Calculated properties

compound & symmetry & case & method & density ρ [g/cm^3] & average nearest-neighbour interatomic distance [Å] & a-axis length [Å] & unit-cell parameter c [Å] & mean nearest-neighbour (NN) distance of molybdenum for a coordination number of 14 [Å] & mean nearest-neighbour (NN) distance of vanadium for a coordination number of 14 [Å] \\
\hline
V3Mo3Sn2 & R32 & 1 + 1 superlattice & r²SCAN & 8.971 & 2.568 & 7.096 & 8.635 & 2.909 & 2.911 \\